{"compound": "amorphous SiO2 with 4.1 OH per nm²", "system": "reaction O-[C3H9Si]* + Ru(acac)3 → O-Ru(acac)2* + [C3H9Si]acac (Ru(acac)3 = tris(acetylacetonato)ruthenium) at a full inhibitor layer of (dimethylamino)trimethylsilane (bound by SiMe3(NMe2) + H* → SiC3H9* + C2H7N; 2.8 per nm²), less one molecule per cell,, 1.45 nm² cell", "method": "r2SCAN+rVV10", "remark": "one patch of a glass that a learned potential made; the slab has a lower form", "reacting Si-O distance at the transition state (shorter of two) [Å]": 1.91, "reacting Si-O distance at the transition state (longer of two) [Å]": 2.05, "reacting Ru-O distance at the transition state (shortest of 3) [Å]": 2.08, "reacting Ru-O distance at the transition state (longest of 3) [Å]": 2.70}